DFT results

1. 4H-silicon carbide, defect pair of a Si-on-C antisite and substitutional vanadium on the Si site, 4H polytype, charge +2, spin 1/2, on the hexagonal site of C and the hexagonal site of Si, about Cs symmetry, nucleus: Si with 4 C at 1.88 to 1.90 Å, 3.59 Å from the atom with the most spin, mean of 2 alike: DD-PBE0 on HSE06 geometries Voronoi atomic spin population ρ 0.006 electrons
2. monoclinic hafnium oxide, (Si_Hf–Si_Hf) defect complex, charge +1, spin 1/2, about C1 symmetry, nucleus: Si with 5 O at 1.70 to 1.89 Å, part of the defect, 1.75 Å from the atom with the most spin: DFT-HSE06 Voronoi atomic spin population ρ -0.007 electrons, l = 0 projected spin population in the atom's PAW sphere -0.002 electrons, p-projected spin magnetization within the atom's PAW sphere -0.004 electrons